First-principles data

At the r2SCAN level, the 119Sn Mössbauer spectrum of Ti6Sn2C in #164 shows an isomer shift against CaSnO3 or SnO2 (Sn) of 1.50 mm/s, a quadrupole splitting (Sn) of -0.05 mm/s, a field gradient Vzz (Sn) of 0.58 ×10²¹ V/m² and a field gradient's asymmetry (Sn) of 0.00.

According to r2SCAN, the 119Sn Mössbauer spectrum of Zr8Sn2Sb in #12 has an isomer shift against CaSnO3 or SnO2 (Sn) of 1.66 mm/s, a quadrupole splitting (Sn) of -0.57 mm/s, a field gradient Vzz (Sn) of 6.82 ×10²¹ V/m² and a field gradient's asymmetry (Sn) of 0.03.

According to r2SCAN+rVV10, the 119Sn Mössbauer spectrum of BaSn2Sb2 in R-3m has an isomer shift against CaSnO3 or SnO2 (Sn) of 3.06 mm/s, a quadrupole splitting (Sn) of 0.29 mm/s, a field gradient Vzz (Sn) of -3.52 ×10²¹ V/m² and a field gradient's asymmetry (Sn) of 0.00.

According to r2SCAN, the 119Sn Mössbauer spectrum of TiNbSnC in #164 has an isomer shift against CaSnO3 or SnO2 (Sn) of 2.00 mm/s, a quadrupole splitting (Sn) of 2.30 mm/s, a field gradient Vzz (Sn) of -27.7 ×10²¹ V/m² and a field gradient's asymmetry (Sn) of 0.00.

According to r2SCAN+rVV10, the 119Sn Mössbauer spectrum of Cu2HgSnTe2Se2 in #42 has an isomer shift against CaSnO3 or SnO2 (Sn) of 2.01 mm/s, a quadrupole splitting (Sn) of -0.21 mm/s, a field gradient Vzz (Sn) of 2.50 ×10²¹ V/m² and a field gradient's asymmetry (Sn) of 0.02.

At the r2SCAN level, the 119Sn Mössbauer spectrum of SrCu9Sn4 in I4/mcm shows an isomer shift against CaSnO3 or SnO2 (Sn) of 1.62 mm/s, a quadrupole splitting (Sn) of -0.97 mm/s, a field gradient Vzz (Sn) of 10.8 ×10²¹ V/m² and a field gradient's asymmetry (Sn) of 0.72.

According to r2SCAN, the 119Sn Mössbauer spectrum of La3Ni3Sn in #176 has an isomer shift against CaSnO3 or SnO2 (Sn) of 2.02 mm/s, a quadrupole splitting (Sn) of -1.38 mm/s, a field gradient Vzz (Sn) of 16.7 ×10²¹ V/m² and a field gradient's asymmetry (Sn) of 0.00.

At the r2SCAN+rVV10 level, the 119Sn Mössbauer spectrum of Sr5SnSe6 in C2/m shows an isomer shift against CaSnO3 or SnO2 (Sn) of 4.01 mm/s, a quadrupole splitting (Sn) of 0.00 mm/s, a field gradient Vzz (Sn) of 0.024 ×10²¹ V/m² and a field gradient's asymmetry (Sn) of 0.86.

According to r2SCAN+rVV10, the 119Sn Mössbauer spectrum of Ba2Sn2Sb2As in #12 has an isomer shift against CaSnO3 or SnO2 (Sn) of 2.48 mm/s, a quadrupole splitting (Sn) of -0.49 mm/s, a field gradient Vzz (Sn) of 5.81 ×10²¹ V/m² and a field gradient's asymmetry (Sn) of 0.23.

According to r2SCAN, the 119Sn Mössbauer spectrum of Sc3NiRh2Sn3 in #189 has an isomer shift against CaSnO3 or SnO2 (Sn) of 1.66 mm/s, a quadrupole splitting (Sn) of -1.20 mm/s, a field gradient Vzz (Sn) of 13.1 ×10²¹ V/m² and a field gradient's asymmetry (Sn) of 0.85.

At the r2SCAN level, the 119Sn Mössbauer spectrum of TlSnF7 in #14 shows an isomer shift against CaSnO3 or SnO2 (Sn) of -0.35 mm/s, a quadrupole splitting (Sn) of 0.12 mm/s, a field gradient Vzz (Sn) of -1.48 ×10²¹ V/m² and a field gradient's asymmetry (Sn) of 0.11.

At the r2SCAN level, the 119Sn Mössbauer spectrum of Sc4SnGe2 in #122 shows an isomer shift against CaSnO3 or SnO2 (Sn) of 1.87 mm/s, a quadrupole splitting (Sn) of -0.49 mm/s, a field gradient Vzz (Sn) of 5.88 ×10²¹ V/m² and a field gradient's asymmetry (Sn) of 0.00.

According to r2SCAN, the 119Sn Mössbauer spectrum of Sc12Co6Sn in #204 has an isomer shift against CaSnO3 or SnO2 (Sn) of 1.62 mm/s and a quadrupole splitting (Sn) of 0.00 mm/s.

According to r2SCAN, the 119Sn Mössbauer spectrum of ScZr2SnC in #123 has an isomer shift against CaSnO3 or SnO2 (Sn) of 1.54 mm/s, a quadrupole splitting (Sn) of 0.10 mm/s, a field gradient Vzz (Sn) of -1.20 ×10²¹ V/m² and a field gradient's asymmetry (Sn) of 0.00.

At the r2SCAN+rVV10 level, the 119Sn Mössbauer spectrum of FeSnF6·6H2O in R-3 shows an isomer shift against CaSnO3 or SnO2 (Sn) of -0.28 mm/s, a quadrupole splitting (Sn) of 0.03 mm/s, a field gradient Vzz (Sn) of -0.41 ×10²¹ V/m² and a field gradient's asymmetry (Sn) of 0.00.

At the r2SCAN level, the 119Sn Mössbauer spectrum of SnP2O7 in P21/c shows an isomer shift against CaSnO3 or SnO2 (Sn) of -0.37 mm/s, a quadrupole splitting (Sn) of 0.29 mm/s, a field gradient Vzz (Sn) of -3.04 ×10²¹ V/m² and a field gradient's asymmetry (Sn) of 0.94.

According to r2SCAN, the 119Sn Mössbauer spectrum of Pd2SnSe3 in #164 has an isomer shift against CaSnO3 or SnO2 (Sn) of 2.94 mm/s, a quadrupole splitting (Sn) of 0.60 mm/s, a field gradient Vzz (Sn) of -7.18 ×10²¹ V/m² and a field gradient's asymmetry (Sn) of 0.00.

According to r2SCAN, the 119Sn Mössbauer spectrum of Au7GaSn2Sb2 in #139 has an isomer shift against CaSnO3 or SnO2 (Sn) of 2.23 mm/s, a quadrupole splitting (Sn) of 1.21 mm/s, a field gradient Vzz (Sn) of -14.6 ×10²¹ V/m² and a field gradient's asymmetry (Sn) of 0.00.

At the r2SCAN+rVV10 level, the 119Sn Mössbauer spectrum of Cs2MnSnSe4 in #70 shows an isomer shift against CaSnO3 or SnO2 (Sn) of 1.47 mm/s, a quadrupole splitting (Sn) of 0.12 mm/s, a field gradient Vzz (Sn) of -1.35 ×10²¹ V/m² and a field gradient's asymmetry (Sn) of 0.74.

According to r2SCAN, the 119Sn Mössbauer spectrum of CuMg3Sn2S8 in Imm2 has an isomer shift against CaSnO3 or SnO2 (Sn) of 1.15 mm/s, a quadrupole splitting (Sn) of 0.64 mm/s, a field gradient Vzz (Sn) of -7.72 ×10²¹ V/m² and a field gradient's asymmetry (Sn) of 0.19.

At the r2SCAN level, the 119Sn Mössbauer spectrum of LiNpSn2Cl8 in #2 shows an isomer shift against CaSnO3 or SnO2 (Sn) of 4.13 mm/s, a quadrupole splitting (Sn) of 0.86 mm/s, a field gradient Vzz (Sn) of -10.4 ×10²¹ V/m² and a field gradient's asymmetry (Sn) of 0.14.

At the r2SCAN level, the 119Sn Mössbauer spectrum of Sr2In3Sn in #8 shows an isomer shift against CaSnO3 or SnO2 (Sn) of 2.09 mm/s, a quadrupole splitting (Sn) of -0.72 mm/s, a field gradient Vzz (Sn) of 8.02 ×10²¹ V/m² and a field gradient's asymmetry (Sn) of 0.69.

According to r2SCAN+rVV10, the 119Sn Mössbauer spectrum of SnSb4Te7 in P-3m1 has an isomer shift against CaSnO3 or SnO2 (Sn) of 3.43 mm/s, a quadrupole splitting (Sn) of -0.03 mm/s, a field gradient Vzz (Sn) of 0.35 ×10²¹ V/m² and a field gradient's asymmetry (Sn) of 0.00.

According to r2SCAN, the 119Sn Mössbauer spectrum of La5Sn3O in #193 has an isomer shift against CaSnO3 or SnO2 (Sn) of 1.92 mm/s, a quadrupole splitting (Sn) of -0.91 mm/s, a field gradient Vzz (Sn) of 10.7 ×10²¹ V/m² and a field gradient's asymmetry (Sn) of 0.40.